HSE06 hybrid DFT predicts that the point defect Sb_Sn in Al2Sn(BO3)2F2 in #141 (remark: further charges may be stable) has a transition level above valence band (-2/-3) of 4.97 eV and a transition level below conduction band (-2/-3) of 0.36 eV. HSE06 hybrid DFT gives the point defect O_i in AgCuAl2O4 in #187 (remark: further charges may be stable) a transition level above valence band (0/-2) of 1.56 eV and a transition level below conduction band (0/-2) of 0.78 eV. HSE06 hybrid DFT predicts that the point defect V_Ag in Ba4AgAuO6 in #63 (remark: further charges may be stable) has a transition level above valence band (0/-1) of 0.39 eV and a transition level below conduction band (0/-1) of 2.67 eV. HSE06 hybrid DFT predicts that the point defect Ti_Ta in GeTa2O6 in #9 (crystallographic site 4a located at 0.16, 0.25, 0.37) has a transition level above valence band (+1/0) of 0.58 eV, a transition level below conduction band (+1/0) of 2.72 eV, a transition level above valence band (0/-1) of 0.66 eV, a transition level below conduction band (0/-1) of 2.64 eV, a transition level above valence band (-1/-2) of 2.60 eV and a transition level below conduction band (-1/-2) of 0.70 eV. r2SCAN with HSE06 band edges predicts that the point defect Sn_Bi in BaBiBS4 in #12 (remark: further charges may be stable) has a transition level above valence band (+1/-1) of 1.17 eV and a transition level below conduction band (+1/-1) of 1.61 eV. r2SCAN with HSE06 band edges predicts that the point defect N_Se in Sr2Sb2O2Se3 in #12 (atomic position 4i: 0.37, 0, 0.3) (remark: By its imaginary polar vibration the perfect crystal would distort at 0 K, and these numbers are for the undistorted form) has a transition level above valence band (0/-1) of 0.00 eV and a transition level below conduction band (0/-1) of 1.16 eV. HSE06 hybrid DFT gives interstitial H in MgZn3Se4 in I-42m a transition level above valence band (+1/-1) of 1.80 eV and a transition level below conduction band (+1/-1) of 0.88 eV. r2SCAN with HSE06 band edges gives the point defect Zn_Ga in monoclinic Ga2O3 (atomic position 4i: 0.09, 0, 0.29) (remark: further charges may be stable) a transition level above valence band (0/-1) of 1.48 eV and a transition level below conduction band (0/-1) of 2.70 eV. Experimentally, Ga2O3 (β, C2/m) has a defect level above the valence band of 0.79 eV (film, for Zn, deep acceptor, Zn on Ga site, Mg-Zn co-doped, optical absorption). r2SCAN with HSE06 band edges gives the point defect H_i in NdPS in #62 (remark: 4f levels left out) a transition level above valence band (+1/0) of 0.75 eV and a transition level below conduction band (+1/0) of 0.02 eV. r2SCAN with HSE06 band edges predicts that the point defect Vac_O in Ba3(VO)2(PO4)4 in #2 (atomic position 2i: 0.47, 0.02, 0.19) (remark: further charges may be stable) has a transition level above valence band (+2/+1) of 1.70 eV and a transition level below conduction band (+2/+1) of 1.51 eV. HSE06 hybrid DFT predicts that the (Ti_Hf–Zr_Hf) defect complex in ferroelectric orthorhombic HfO2 has a transition level above valence band (-1/-2) of 5.18 eV and a transition level below conduction band (-1/-2) of 0.90 eV. HSE06 hybrid DFT gives the point defect C_Sb in CaCuSb in #194 a transition level above valence band (0/-1) of 0.00 eV and a transition level below conduction band (0/-1) of 0.29 eV. HSE06 hybrid DFT predicts that N on Se's site next to N on Se's site in zinc-blende ZnSe in F-43m (remark: the host may rearrange around N_Se–N_Se(+2)) has a transition level above valence band (+3/+2) of 0.33 eV, a transition level below conduction band (+3/+2) of 2.09 eV, a transition level above valence band (+2/-2) of 0.94 eV and a transition level below conduction band (+2/-2) of 1.48 eV. HSE06 hybrid DFT gives the point defect F_i in WOF4 in #79 a transition level above valence band (+2/+1) of 1.61 eV, a transition level below conduction band (+2/+1) of 4.67 eV, a transition level above valence band (+1/0) of 1.74 eV, a transition level below conduction band (+1/0) of 4.54 eV, a transition level above valence band (0/-1) of 3.30 eV and a transition level below conduction band (0/-1) of 2.98 eV. r2SCAN+rVV10 with HSE06 band edges gives the point defect O_As in Ba3As14 in #14 (Wyck. 4e, frac. coords [0.39, 0.56, 0.82]) a transition level above valence band (+1/0) of 0.73 eV, a transition level below conduction band (+1/0) of 1.02 eV, a transition level above valence band (0/-1) of 0.85 eV and a transition level below conduction band (0/-1) of 0.91 eV. r2SCAN with HSE06 band edges predicts that the point defect H_i in Ti2Ir2BiAs in #6 has a transition level above valence band (+1/-1) of 1.01 eV and a transition level below conduction band (+1/-1) of 0.23 eV.